First-principles data

crystal & space group & functional & remark & min. optical phonon freq. at Γ (imag. as negative) [1/cm] \\
\hline
lanthanum carbide LaC8 & P6/mmm & DFT (PBEsol) & - & 124.5 \\
MgSc2Mn & P4/mmm & DFT (PBEsol) & - & 134.3 \\
indium chromium oxide InCrO3 & R-3 & SevenNet-0 (machine-learned potential) & - & 125.8 \\
intermetallic Au3AgCu2 & P4/mmm & EAM (force field) & - & 49.36 \\
intermetallic Sr4ZnIn & P4/mmm & SevenNet-0 (machine-learned potential) & - & 19.27 \\
CuBSSe & Cc & DFT (PBEsol) & - & 86.77 \\
titanium nickel silicide TiNi2Si2 & P4/nmm & MACE-MPA-0 (machine-learned potential) & - & 87.04 \\
In4PSb3 & R3m & DFT (PBEsol) & - & 27.99 \\
intermetallic Mn4Co3Ni & I4/mmm & PET-OMat-S (machine-learned potential) & - & 185.1 \\
intermetallic Ga2Sn2Bi & I4/mmm & PET-OMat-S (machine-learned potential) & - & 38.86 \\
strontium yttrium copper oxide Sr2YCu3O6 & P4/mmm & DFT (PBEsol) & - & 57.57 \\
intermetallic BaCa2Mg2Sn2 & R-3m & MACE-MPA-0 (machine-learned potential) & - & 50.85 \\
CoPt4Cu5 & P-1 & MACE-MPA-0 (machine-learned potential) & - & 71.62 \\
RbCsSb2S4 & C2 & DFT (PBEsol) & - & 27.22 \\
intermetallic Ta3VW4 & P4/mmm & PET-OMAD-S (machine-learned potential) & - & 46.61 \\
strontium gold phosphide SrAuP & P-6m2 & PET-OMat-S (machine-learned potential) & - & 70.45 \\
Fe3B2 & P4/mbm & r2SCAN meta-GGA & doubtful & 161.8 \\
barium platinum arsenide Ba6PtAs2 & C2/m & PET-MAD-S 1.6 (machine-learned potential) & - & 32.93 \\
hafnium ruthenium silicide Hf2RuSi2 & P4/mbm & DFT (PBEsol) & - & 55.09 \\
GaNbO4 & P2/c & SevenNet-l3i5 (machine-learned potential) & - & 122.9 \\
intermetallic Ti6MoCo5 & Cmmm & EAM (force field) & - & 39.35 \\
Ra2AsI & R-3m & DFT (PBEsol) & - & 50.18 \\
gold gallium antimonide Au8Ga2Sb & C2/m & DFT (PBEsol) & - & 27.06 \\
platinum palladium telluride PtPd2Te6 & R-3 & PET-MAD-S 1.6 (machine-learned potential) & - & 78.08 \\
Sn2Se3 & P-3m1 & rVV10 & - & 37.48 \\
Li3BrI2 & Imm2 & DFT (PBEsol) & - & 38.80 \\
intermetallic BaRhCu2 & R-3m & DFT (PBEsol) & - & 50.40 \\
hafnium zirconium nitride HfZr2N & R-3m & PET-OMat-S (machine-learned potential) & - & 55.92 \\
ZnAg2SiS4 & Pmn21 & DFT (PBEsol) & - & 36.34 \\
NbMo2 & P-3m1 & PET-MAD-S 1.6 (machine-learned potential) & - & 161.1 \\
intermetallic Au3Cu7 & C2/m & DFT (PBEsol) & - & 67.19 \\
CaMg5La2 & I4/mmm & DFT (PBEsol) & - & 48.29 \\